When Ga migration by the vacancy mechanism in MoP (space group P-6m2) (on P's site, paired with a vacancy of P) is calculated with PBEsol on r2SCAN geometries (remark: not checked against measurements; activation energies built on it missed their lab check), the barrier to migration parallel to the (001) plane is 1.92 eV, the upper bound on the barrier to 3D long-range migration, E$_m$ is 4.81 eV and the highest transition-state energy among the impurity hops, referenced to the ground-state impurity–vacancy complex is 1.56 eV. We ran r2SCAN on Sc diffusing by the vacancy mechanism in Ta (space group Im$\bar{3}$m) (Ta-site substitutional–vacancy pair, vacancy also on the Ta site) (remark: not checked against measurements) and found that its 3D migration barrier is 0.82 eV, its highest transition-state energy among the impurity hops, referenced to the ground-state impurity–vacancy complex is 0.42 eV and its E$_b$(solute–vacancy), with E$_b$ > 0 for attraction is 0.57 eV. We ran PBEsol on r2SCAN geometries on Au interstitial migration in ZrSi$_2$ (space group Cmcm) (lattice parameters ordered b > a > c) (remark: not checked against measurements) and found that its activation energy for migration in the [100] direction is 1.54 eV, its barrier to migration parallel to the (010) plane is 1.72 eV, its upper bound on the barrier to 3D long-range migration, E$_m$ is 3.87 eV and its dissolution energy of Au at the rate-limiting saddle point (reference: bulk gold) is 3.46 eV. When He interstitial migration in sinoite (Si$_2$N$_2$O) (path: the lowest for long-range travel along one line, charge 0) is calculated with HSE06 (remark: not checked against measurements), the barrier height for migration is 0.22 eV, the migration volume ΔV$_m$ = ∂E$_m$/∂P is 1.1 Å3, the dE_m/dε for in-plane biaxial strain, (001) plane (ε > 0 in tension) is -18 meV/% and the strain coefficient of the migration energy under uniaxial tension along [100] is 6 meV/%. When Ta diffusing by the vacancy mechanism in Al$_3$Ni$_2$ (space group P$\bar{3}$m1) (Ni-site substitutional–vacancy pair, vacancy also on the Ni site) is calculated with RPBE on r2SCAN geometries (remark: not checked against measurements; an upper bound; activation energies built on it missed their lab check), the barrier to migration parallel to the (001) plane is 2.10 eV and the highest transition-state energy among the impurity hops, referenced to the ground-state impurity–vacancy complex is 2.03 eV. We ran PBEsol on r2SCAN geometries on Cd diffusing by the vacancy mechanism in Mo (space group Im$\bar{3}$m) (Mo-site substitutional–vacancy pair, vacancy also on the Mo site) (remark: not checked against measurements) and found that its 3D migration barrier is 1.37 eV, its highest transition-state energy among the impurity hops, referenced to the ground-state impurity–vacancy complex is 0.46 eV and its E$_b$(solute–vacancy), with E$_b$ > 0 for attraction is 0.48 eV. When V$_{\mathrm{W}}$-mediated Ni$_{\mathrm{W}}$ diffusion in bcc W (path: the lowest for long-range travel) is calculated with RPBE, the barrier height for migration is 1.58 eV. When Cr interstitial migration in Mo$_2$C (space group Pbcn) (b > c > a) is calculated with PBEsol on r2SCAN geometries (remark: not checked against measurements), the activation energy for migration in the [001] direction is 0.96 eV, the 3D migration barrier is 1.44 eV and the dissolution energy of Cr at the rate-limiting saddle point (reference: bulk chromium) is 5.15 eV.